Simulation summary

hybrid DFT (HSE06) predicts that KBeAlAs2 [I-4m2] has a calculated E_g (direct) of 1.88 eV.
hybrid DFT (HSE06) gives CdAl2GeN4 [Pmn21] a calculated E_g (direct) of 3.53 eV and a calculated electronic band gap E_g with SOC included of 3.41 eV.
r²SCAN+rVV10 predicts that LiAgHg2CdTe4 [P-42m] has a calculated E_g (direct) of 0.13 eV.
r²SCAN+D4 gives Cd2Te3I2Br2 [P-3m1] a calculated E_g (direct) of 0.97 eV.
HSE06+D3 predicts that AuAlSnTe4 [I-4] has a calculated E_g (direct) of 0.87 eV and a density of 6.64 g/cc.
DFT (r2SCAN) predicts that GaHf3Zr3TaO16 [P1] has a calculated E_g (direct) of 4.16 eV.
DFT (r2SCAN) gives Li3MgGeP3 [Cc] a calculated E_g (direct) of 0.79 eV.
r²SCAN+U gives Ni5O4(SO4) [R-3m] a calculated E_g (direct) of 1.85 eV.